{"formula": "cubic WO₃", "xc": "DFT (LDA)", "remark": "doubtful: it includes the strain energy of another functional's geometry", "energy relative to the Im-3 structure [meV/atom]": 0.60}